Computed values

TlBO2 in R-3 by DFT-r2SCAN => incompressibility 16 GPa
Mn4VN5 (manganese vanadium nitride) in I4/mmm, No. 139 by DFT-r2SCAN => mass per unit volume 6.17 g/cm3, E_hull (compound itself excluded from the hull) 36 meV per atom, E_coh per atom 4.86 eV/atom, density of states at the Fermi level 0.33 per eV per atom
Hf19C12Te5 in P-62m, No. 189 by r2SCAN, harmonic => lowest Γ-point optical phonon frequency (r2SCAN, negative if imaginary) 37 cm-1, highest q = 0 phonon frequency from the analytic part of the r2SCAN dynamical matrix 602 cm-1, softest cell-doubling zone-boundary phonon in r2SCAN (imaginary frequencies given as negative) 15 cm-1, largest imaginary phonon frequency (r2SCAN, given as negative, 0 if none) 0 cm-1, highest frequency in the r²SCAN phonon dispersion 614 cm-1, average phonon frequency (r2SCAN) 276 cm-1
Tl2Ti2O5 (thallium titanium oxide) in Pbam, No. 55 by DFT-r2SCAN => mass per unit volume 7.21 g/cm3, E_hull (compound itself excluded from the hull) 121 meV per atom, E_coh per atom 5.46 eV/atom
Ag3Y3Ba2NaTe9 in Cmcm, No. 63 by DFT-r2SCAN => shear modulus 15 GPa, Young's modulus of elasticity 38 GPa
NbGe2 (niobium germanide) in Pnma, No. 62 by DFT (LDA) => incompressibility 156 GPa
Pt-Cu-Ag compound Pt3CuAg5 in Cmcm, No. 63, (130) surface plane by r2SCAN+rVV10 => work function 4.92 eV
SnZnMgGeN4 in Pc, No. 7 by DFT-r2SCAN => ΔE_f -0.41 eV/atom
epsilon-SnAg3 (001) surface by RPBE => E_surf 0.41 J/m²
Pt-Au-Zn compound Pt10Au3Zn3 in P4/mmm, No. 123 by DFT-r2SCAN => average volume per atom 15.3 Å³ per atom
Pd5Pb3 in P2/c by DFT-r2SCAN => magnetic moment per atom 0.00 μ_B/atom
anti-ThCr2Si2-type BiLa2O2 by r2SCAN+rVV10 => mass per unit volume 7.39 g/cm3, E_hull (compound itself excluded from the hull) -87 meV per atom, E_coh per atom 6.30 eV/atom, density of states at the Fermi level 0.15 per eV per atom